Calculated properties

Q: What does r2SCAN+rVV10 give for the band of the rock of CH3 bonded to C (mixed with the bend of CH bonded to two C and N; the 4th highest in wavenumber of 8 such; 2 modes per cell) at the reacting site after the step SiH3(NiPr2) → SiH3* + NiPr2* on bare (110)-oriented Mo (lateral cell size 1.1 nm²) (remark: such values missed their lab check in r2SCAN+rVV10; the product may have lower forms)?
A: The harmonic band position averaged over modes with intensities as weights is 880 cm⁻¹ and the harmonic frequency of the deuterated isotopologue (D replacing H) is 642 cm⁻¹.

Q: What does RPBE//r2SCAN+rVV10 give for the reaction SiH4(g) → SiH3* + H* (dissociative adsorption; SiH3 goes to the Sb atom and H to the Al atom) at two bonded surface atoms (bare Al and bare Sb) on clean AlSb (110) (1.61 nm² slab cell) (remark: not checked against measurements)?
A: The adsorption energy before reaction (negative if bound) is 0.04 eV and the energy change on going from the separated reactants to the product is -0.06 eV.

Q: What does DFT-HSE06 give for the Mg-Mg pair (Mg<sub>Al</sub>–Mg<sub>Al</sub>) in wurtzite aluminum nitride (P6<sub>3</sub>mc, #186) (charge 0, spin 1, about Cs symmetry, nucleus: Al with 4 N at 1.87 to 1.91 Å, 2.93 Å from the atom with the most spin)?
A: The ²⁷Al C<sub>Q</sub> is 5.03 MHz, the electric field gradient asymmetry parameter is 0.33, the spin density integrated over the atom's Voronoi cell is -0.005 electrons, the l = 0 projected spin population in the atom's PAW sphere is -0.003 electrons, the site-projected net spin of p character (PAW sphere) is -0.006 electrons and the d-orbital spin population in the atom's PAW sphere is 0.004 electrons.

Q: What does optB86b-vdW on r2SCAN geometries give for dissolved Ni in PtAl2 (Fm-3m) (rich limits set by the pure elements or spontaneous vacancies, ignoring other compounds) (remark: the same calculation in r2SCAN missed its lab check)?
A: The activation energy for Al-vacancy-mediated diffusion at equilibrium under Pt-rich conditions, referenced to the most stable site is 1.89 eV and the activation energy for Al-vacancy-mediated diffusion at equilibrium under Al-rich conditions, referenced to the most stable site is 5.91 eV.

Task: estimate the r2SCAN+rVV10 with HSE06 band edges result for a Sc-on-Zn substitution (Sc<sub>Zn</sub>) in MgZnSe<sub>2</sub> (P-4m2, #115) (ordered alloy, elemental reference states for all atomic chemical potentials) (remark: not checked against measurements).
Answer: formation energy with the Fermi level at midgap -1.97 eV and q minimizing the formation energy E<sub>f</sub>(q) at E<sub>F</sub> = E<sub>g</sub>/2 above the VBM 1 e

Q: What does DFT-HSE06 give for a Re-on-Dy substitution (Re<sub>Dy</sub>) in dysprosium(III) oxide (Ia-3, #206) (Wyckoff 8a site, 6-fold coordinated by O, mean neighbour distance 2.28 Å)?
A: The zero-phonon line for electron capture in charge state +2 is 3.11 eV, the Franck–Condon shift for electron capture at charge +2 is 0.98 eV, the ⟨ħω⟩ (e⁻ capture, initial q = +2) is 78 meV, the Huang–Rhys factor S (lower bound, electron capture, q = +2) is 12.7, the classical ΔE<sub>b</sub> for nonradiative electron capture at charge +2 is 1.15 eV and the peak emission energy E<sub>em</sub> for electron capture at charge +2 (if radiative) is 2.12 eV.

Q: What does rev-vdW-DF2 give for the band of the umbrella of CH3 bonded to Si (2 modes per cell) at the reacting site after the step SiMe2(NMe2)2 → SiMe2(NMe2)* + NMe2* on pristine (0001) facet of alpha-Al<sub>2</sub>O<sub>3</sub> (lateral cell size 1.4 nm²) (remark: not checked against measurements; other bonds also changed, which the equation doesn't show; the product may have lower forms)?
A: The IR band intensity per simulation cell (electric field along the surface normal) is 10 km/mol.

Q: What does rev-vdW-DF2 give for SiHCl<sub>3</sub> adsorbed on Si-terminated TaSi<sub>2</sub>(10-12) with 11.8 × 10¹⁴ atoms/cm² of predeposited Si (simulation cell of 1.53 nm² in the surface plane) (remark: this method missed its lab check on clean surfaces)?
A: The surface binding energy of the adsorbate, E<sub>b</sub> (negative if bound) is -0.49 eV.